crystal	symmetry	system	method	ionization potential (IP) [eV]
spinel ZnIn2O4	-	(1 1 0) facet, a half layer of InO2 termination above ZnInO2, from the bulk band edges	hybrid DFT (HSE06)	7.8
Ag3FeV2O8	C2/c	(11-4) surface, ending in O over O and O, from the bulk band edges	hybrid DFT (HSE06)	7.6
NH4AlF4	P42/mbc	(102) surface, ending in half a plane of F over HF2, half a plane of F and 3 H, from the bulk band edges	hybrid DFT (HSE06)	10.4
Ti3Sn5S12	Pm	(0 0 1) facet, S termination above Sn and S, from the bulk band edges	hybrid DFT (HSE06)	5.3